Calculated properties

1. Al2 In4 N1 Sb5 (Pm): r2SCAN computed band gap E$_g$ 0.00 eV
2. monoclinic CBr4 (C2/c), at 4 GPa: HSE06+D3(BJ) computed direct band gap 3.750 eV, hole effective mass (harmonic mean over directions) 3.045 m0
3. Al3 Ba1 Pt2 Sr1 (Cm): HSEsol DOS within ~0.2 eV of E$_F$ 0.369 states/eV per atom
4. MgMnSe2 (P-4m2), at 3 GPa: LMBJ largest single-site spin moment (m$_{max}$) 4.226 μ_B
5. Ba2Al2O5 (Immm): MACE-MPA-0 (machine-learned potential) (remark: without LO-TO splitting) highest optical phonon frequency at Γ 1014 cm-1
6. Br1 F2 I3 Rb2 (Cmcm), Amm2 order with 50% unlike pairs: PBEsol average volume per atom 33.3 Å3/atom
7. Ca1 In1 La1 Li1 (F-43m): OFR2 computed band gap E$_g$ 0.00 eV
8. Ag1 Ba1 Te3 Y1 (Cmcm): r2SCAN Debye temperature (elastic) 182.4 K